VWFe2 in #123 | r²SCAN+SOC | local orbital moment on V for spin quantisation along the c axis: -0.012 μB | local orbital moment on W for spin quantisation along the c axis: 0.074 μB | m_orb(V) for M ∥ a: -0.045 μB | m_orb(W) for M ∥ a: 0.084 μB
NbFe2Pt8 in #12 | r²SCAN+SOC | orbital magnetic moment of niobium with spins along the b axis: -0.029 μB | orbital magnetic moment of iron with spins along the b axis: 0.068 μB | m_orb(Nb) for M ∥ [0.92 0 1]: 0.002 μB | m_orb(Fe) for M ∥ [0.92 0 1]: 0.069 μB
FePd4Au5 in C2/m | r²SCAN+SOC | m_orb(Fe) for M ∥ [1 0 −0.09]: 0.052 μB | orbital magnetic moment of iron with spins along the b axis: 0.036 μB
Rb3MnBr5 in #140 | r²SCAN+SOC | local orbital moment on Mn for spin quantisation along the c axis: 0.012 μB | m_orb(Mn) for M ∥ a: 0.014 μB
FeNiPtCu in #119 | r²SCAN+SOC | local orbital moment on Fe for spin quantisation along the c axis: 0.069 μB | local orbital moment on Ni for spin quantisation along the c axis: 0.011 μB | local orbital moment on Pt for spin quantisation along the c axis: 0.079 μB | m_orb(Fe) for M ∥ a: 0.065 μB | m_orb(Ni) for M ∥ a: 0.025 μB | m_orb(Pt) for M ∥ a: 0.077 μB
La2Co2Te in #194 | r²SCAN+SOC | local orbital moment on La for spin quantisation along the c axis: -0.006 μB | m_orb(La) for M ∥ a: -0.011 μB
CoNi2PdN in P4/mmm | r²SCAN+SOC | local orbital moment on Co for spin quantisation along the c axis: 0.083 μB | local orbital moment on Pd for spin quantisation along the c axis: 0.026 μB | m_orb(Co) for M ∥ a: 0.050 μB
Ca2MnIr2 in Immm | r²SCAN+SOC | local orbital moment on Ir for spin quantisation along the c axis: 0.036 μB | m_orb(Mn) for M ∥ [1 −0.01 0]: 0.022 μB | m_orb(Ir) for M ∥ [1 −0.01 0]: 0.081 μB